{"formula": "ZnCaSrP₂", "sg": "Cmc2₁, no. 36", "case": "La substitutional on Sr (La(Sr))", "xc": "hybrid DFT (HSE06)", "(1+/0) CTL above the VBM [eV]": 0.97, "(1+/0) CTL below the CBM [eV]": 0.03}
{"formula": "(AgₓCu₁₋ₓ)₂CdSiS₄ (x = 0.875)", "sg": "Pmn2₁, no. 31", "case": "statistically disordered mixed crystal", "xc": "hybrid DFT (HSE06)", "computed fundamental gap including spin–orbit effects [eV]": 2.20, "computed bowing constant of the band gap [eV]": 0.12}
{"formula": "Ca6Sb2AsP", "sg": "P21/c", "case": "Sb on As's site, in the growth that favours it most", "xc": "r²SCAN+rVV10 with HSE06 band edges", "formation energy in the +2 charge state with the Fermi level at the valence band maximum [eV]": 0.73, "formation energy in the +1 charge state with the Fermi level at the valence band maximum [eV]": 0.52, "formation energy in the 0 charge state with the Fermi level at the valence band maximum [eV]": 0.64}
{"formula": "Ba₃ScCO₃F₇(010)", "sg": "Cmcm, no. 63", "case": "terminated by a half-occupied layer of F over C, from the bulk band edges", "xc": "hybrid DFT (HSE06)", "IP [eV]": 8.91}
{"formula": "Ge (germanium)", "case": "W in an interstitial position (Wᵢ), in the growth that favours it most", "xc": "r²SCAN with HSE06 band edges", "defect formation energy at mid-gap [eV]": 5.19}
{"formula": "GeNb2Te4", "sg": "P21/c", "xc": "r²SCAN+rVV10 with HSE06 band edges", "depth of the n-type pinning level below EC [eV]": -0.69}
{"formula": "Bi₂Sr₂O₂S₃", "sg": "C2/m, no. 12", "case": "N substitutional on O (N(O)), in the growth that favours it most", "xc": "r²SCAN with HSE06 band edges", "formation energy in the +3 charge state with the Fermi level at the valence band maximum [eV]": 3.05, "formation energy in the +2 charge state with the Fermi level at the valence band maximum [eV]": 3.48, "formation energy in the +1 charge state with the Fermi level at the valence band maximum [eV]": 4.06, "formation energy in the 0 charge state with the Fermi level at the valence band maximum [eV]": 3.69, "formation energy in the -1 charge state with the Fermi level at the valence band maximum [eV]": 4.26}
{"formula": "Ca2Sb2S5", "sg": "P21/c", "case": "Pr on Ca's site, site 4e at 0.33 0.23 0.17", "xc": "r²SCAN+rVV10 with HSE06 band edges", "remark": "further charges may be stable", "ZPL for capture of a valence-band hole (initial charge state 0) [eV]": 1.83, "reorganization energy for hole capture by the q = 0 defect [eV]": 0.99, "average vibrational quantum for hole capture by a center of charge 0 [meV]": 18, "lower-bound Huang-Rhys factor for capture of a hole by the defect with charge 0": 56.5, "classical NMP hole-capture barrier (initial charge state 0) [eV]": 0.17, "photoluminescence peak energy for radiative recombination of a valence-band hole with the defect in charge state 0 [eV]": 0.83}
{"formula": "YBiV2O8", "sg": "I-4m2", "case": "neutral Bi vacancy, Bi-rich", "xc": "DFT (r2SCAN)", "ΔEf without atomic relaxation [eV]": 10.01, "variation of the total magnetic moment [μB]": 1}
{"formula": "HfAgCsTe₃", "sg": "P2₁/m, no. 11", "xc": "r²SCAN+rVV10", "nearest-neighbour Ag–Te distance [Å]": 2.79, "nearest-neighbour Hf–Te distance [Å]": 2.81, "nearest-neighbour Cs–Te distance [Å]": 3.74}
{"formula": "beta-potassium chromate(100)", "case": "terminated by K over 3 O, Cr and KO, from the bulk band edges", "xc": "DFT (r2SCAN)", "electron affinity χ [eV]": 3.27}
{"formula": "4H-SiC", "sg": "P63mc", "case": "vacancy of Si next to interstitial H", "xc": "hybrid DFT (HSE06)", "remark": "v_Si–H_i(+1) can rearrange into a lower defect; v_Si–H_i can rearrange into a lower defect; at or just beyond a band edge in HSE06", "(1+/0) CTL above the VBM [eV]": -0.03, "(1+/0) CTL below the CBM [eV]": 3.17}
{"formula": "BaMg2Ag4", "sg": "I4/mmm", "case": "(101) surface, ending in Mg over 2 Ag", "xc": "DFT (r2SCAN)", "work function φ [eV]": 3.59}
{"formula": "HfZrO4", "sg": "Pc", "case": "La on Zr's site next to Mg on Hf's site, an ordered alloy", "xc": "hybrid DFT (HSE06)", "remark": "the host may rearrange around La_Zr–Mg_Hf(+1)", "μ_spin(q = +1) [μB]": 2}
{"formula": "βII-lithium zinc silicate(120)", "case": "terminated by Li over O, Zn, a half-occupied layer of O and LiO, from the bulk band edges", "xc": "hybrid DFT (HSE06)", "electron affinity χ [eV]": 1.23}
{"formula": "Cu₃PO₄ (copper(I) phosphate)", "sg": "P3̄m1, no. 164", "case": "(101̄2)-oriented surface, terminated by 2 Cu (out of Cu₂O₂) over O, 2 O (out of Cu₂O₂) and Cu, from the bulk band edges", "xc": "DFT (r2SCAN)", "electron affinity χ [eV]": 4.49}
{"formula": "SnGeO₄(010)", "sg": "Cmmm, no. 65", "case": "terminated by O over SnGeO₂, from the bulk band edges", "xc": "DFT (r2SCAN)", "electron affinity χ [eV]": 6.22}
{"formula": "MgCdTe2", "sg": "P3m1", "case": "interstitial Cd", "xc": "hybrid DFT (HSE06)", "remark": "further charges may be stable", "(2+/1+) CTL above the VBM [eV]": 0.99, "(2+/1+) CTL below the CBM [eV]": 1.24, "(1+/0) CTL above the VBM [eV]": 1.36, "(1+/0) CTL below the CBM [eV]": 0.87}
{"formula": "HfRhCu2", "sg": "I4/mmm", "case": "(112) surface, ending in HfRhCu2 over HfRhCu2", "xc": "DFT (r2SCAN)", "outward displacement of the outermost Rh atoms relative to the slab centre [Å]": 0.00, "outward displacement of the outermost Cu atoms relative to the slab centre [Å]": -0.06, "outward displacement of the outermost Hf atoms relative to the slab centre [Å]": -0.07}
{"formula": "Zn3BeTe4", "sg": "P-43m", "case": "interstitial Zn, in the growth that favours it most", "xc": "r²SCAN+rVV10 with HSE06 band edges", "remark": "further charges may be stable", "formation energy in the +2 charge state with the Fermi level at the valence band maximum [eV]": 0.50, "formation energy in the +1 charge state with the Fermi level at the valence band maximum [eV]": 1.56, "formation energy in the 0 charge state with the Fermi level at the valence band maximum [eV]": 2.90, "formation energy in the -1 charge state with the Fermi level at the valence band maximum [eV]": 5.46, "formation energy in the -2 charge state with the Fermi level at the valence band maximum [eV]": 7.93, "formation energy in the -3 charge state with the Fermi level at the valence band maximum [eV]": 10.96}
{"formula": "FeCu₂GeSe₄(001)", "sg": "I4̄2m, no. 121", "case": "terminated by a half-occupied layer of Cu over 2 Se", "xc": "DFT (r2SCAN)", "surface energy γ [J/m^2]": 0.38}
{"formula": "half-Heusler BiNiZr(111)", "case": "terminated by Zr over Ni", "xc": "DFT (r2SCAN)", "work function φ [eV]": 3.31}
{"formula": "GaLiSi₂O₆ clinopyroxene", "sg": "C2/c, no. 15", "case": "Li monovacancy (V(Li))", "xc": "r²SCAN with HSE06 band edges", "remark": "further charges may be stable; The perfect crystal gains by a distortion that a defect or a carrier set off in another calculation, so it is probably unstable at 0 K, and these numbers are for the undistorted form", "free-to-bound emission linewidth at 300 K (electron capture in charge state 0) [eV]": 0.84}
{"formula": "LuRbO₂", "sg": "R3̄m, no. 166", "case": "Cl substitutional on O (Cl(O))", "xc": "r²SCAN with HSE06 band edges", "remark": "further charges may be stable", "(1+/0) CTL below the CBM [eV]": 0.04}
{"formula": "ScCuSrSe₂S", "sg": "Cmcm, no. 63", "case": "F substitutional on Se (F(Se))", "xc": "r²SCAN with HSE06 band edges", "(1+/0) CTL above the VBM [eV]": 1.59, "(1+/0) CTL below the CBM [eV]": 0.03}
{"formula": "2H-BaNiO3", "sg": "P63/mmc", "case": "(11-20) surface, ending in O over BaNiO", "xc": "r²SCAN+U", "surface energy γ [J/m^2]": 1.04}
{"formula": "GaN (gallium nitride)", "case": "Al substitutional on Ga next to a Be substitutional on Ga (Al(Ga)–Be(Ga))", "xc": "hybrid DFT (HSE06)", "remark": "shallow levels aren't counted", "most positive stable net charge [e]": 0, "most negative thermodynamically stable charge state [e]": -1}
{"formula": "Ti₃FeS₆(112̄0)", "sg": "P3̄1c, no. 163", "case": "terminated by S (out of 3 S) over 2 S (out of 3 S), FeTi₃, 3 S, 3 S and FeTi₃", "xc": "DFT (r2SCAN)", "isotropic surface stress f (tensile positive) [N/m]": 0.4}
{"formula": "SiAs₂ (silicon diarsenide)", "sg": "Pbam, no. 55", "xc": "r²SCAN+rVV10", "energy of exfoliation [meV Å⁻²]": 19.6, "layer exfoliation energy (ΔE_exf) [meV atom⁻¹]": 61, "monolayer E_vac − E_VBM [eV]": 5.55, "electron affinity of the monolayer [eV]": 3.83}
{"formula": "β-gallium oxide", "case": "Ca substitutional on Ga next to a Ga monovacancy (Ca(Ga)–V(Ga))", "xc": "DFT (r2SCAN)", "remark": "Ca_Ga–v_Ga(-3) may not be converged; Ca_Ga–v_Ga can rearrange into a lower defect", "metastable (2−/3−) CTL above the VBM [eV]": 1.49}
{"formula": "LiKTe", "sg": "P4/nmm, no. 129", "case": "Li hopping between interstitial positions, ion charge: 1, path: the easiest", "xc": "HSE06 on a learned potential's paths", "migration energy [eV]": 0.30}
{"formula": "MgO (magnesium oxide)", "case": "Ga substitutional on Mg next to a Li substitutional on Mg (Ga(Mg)–Li(Mg))", "xc": "DFT (r2SCAN)", "lowest calculated energy vs. the NN pair (charge 0, separation 4.21 Å) [eV]": -0.01}